Crystal & Space group & Case & Theory & Result \\
\hline
magnesium vanadium nitride (Mg4VN4) & P-43m, cubic & ferromagnetic & DFT (PBEsol) & lattice parameter a 4.777 Å; calculated density 3.111 g/cm3; avg. NN distance rNN 2.044 Å \\
MoSSe3Ti & P3m1, trigonal & under an applied pressure of 3 GPa & rev-vdW-DF2 & lattice parameter a 3.345 Å; c 11.70 Å; calculated density 6.048 g/cm3; avg. NN distance rNN 2.494 Å; average nearest-neighbor distance at the 6-coordinate Mo site 2.551 Å \\
FeO2Se2Ta & P2/m, monoclinic & - & DFT (PBEsol) & lattice parameter a 5.633 Å; b-axis length 3.070 Å; c 5.633 Å; calculated density 7.548 g/cm3; avg. NN distance rNN 2.166 Å; conventional unit cell angle β 105.5 ° \\
GaScO3 & R3c & -0.8% uniaxial strain along [11-20] & DFT (PBE) & lattice parameter a 5.233 Å; c 13.99 Å; calculated density 4.914 g/cm3; avg. NN distance rNN 1.976 Å; minimum first-shell distance around O 1.949 Å; d_max from O to its first coordination shell 2.192 Å \\